DFT results

Task: estimate the rev-vdW-DF2 result for SiCl<sub>3</sub>CH<sub>3</sub>* → CH<sub>3</sub>* + SiCl<sub>3</sub>* on the Si-terminated TiSi(210) surface (b < c < a) (remark: not checked against measurements).
Answer: reaction energy at infinite separation of the adsorbed species -0.61 eV

Q: What does r2SCAN on r2SCAN+rVV10 geometries give for a C atom (in C5H9N2, which has no bond to the surface; bonded to H and 2 N) of reacted 1,3-dimethylimidazol-2-ylidene (turned into C5H9N2 (with H from the slab, with no bond to the surface)) on 4H-SiC(0001), with one OH on each top Si atom (coverage 1.02 per nm²) (remark: an idealized termination; other products may be lower)?
A: The ground-state q<sub>Bader</sub>(C) is 0.99 e, the atoms-in-molecules (AIM) charge on C with the core vacancy present and its charge counted is -0.13 e and the Bader electron gain ΔN of the adsorbate in response to core ionization (overestimates the transferred charge) is 0.11.

Q: What does rev-vdW-DF2 give for SiBrI<sub>2</sub>* on Si-terminated TiSi<sub>2</sub>(021) (C49 phase, cell with a < c < b) (remark: the surface itself rearranges; an adsorbate has partly split; some starts fell apart, so it may be short-lived)?
A: The d<sub>min</sub>(Si_ads-Si_surf) is 2.34 angstrom, the shortest Si–Ti bond length between adsorbate and surface is 2.59 angstrom, the shortest I–Ti bond length between adsorbate and surface is 2.78 angstrom, the shortest I–Si bond length between adsorbate and surface is 2.63 angstrom, the r(Br–Si) within the adsorbate is 2.28 angstrom and the d<sub>max</sub>(Si-I) within the adsorbate is 3.07 angstrom.

Task: estimate the rev-vdW-DF2 result for the reaction PF3* → PF2* + F* on Al/Co-terminated CoAl(110) (remark: this method missed its lab check).
Answer: barrier height from the adsorbed reactant to the transition state 0.81 eV and apparent activation energy relative to the gas-phase reactant -1.13 eV